* C1 O2 (#62), initial space group Pna21: SevenNet-l3i5+D3(BJ) (machine-learned potential) (remark: doubtful: it relaxed to a cell whose proportions differ from the given one's by over 8%) energy relative to the Pnma phase 0.04 meV/atom
* C1 Se2 (#136): mBEEF (remark: doubtful: it includes the strain energy of another functional's geometry) energy relative to the Pnma phase 9.96 meV/atom
* Br3 Pb1 Tl1 (#140): N12-SX (remark: doubtful: it includes the strain energy of another functional's geometry) energy relative to the Pnma phase 28.57 meV/atom
* OF2 (P42/mnm): DFT-LDA (remark: doubtful: it includes the strain energy of another functional's geometry) energy relative to the Pnma phase 488.2 meV/atom